Simulation summary

substitutional Lu on the Mo site in freestanding 2H-MoS$_{2}$ monolayer
functional: r²SCAN+rVV10
remark: a further charge may be stable
equilibrium charge state at midgap: -1 e

Se-site Si in free-standing 1T-ZrSe$_{2}$ single layer
functional: rev-vdW-DF2
remark: a further charge may be stable
equilibrium charge state at midgap: 1 e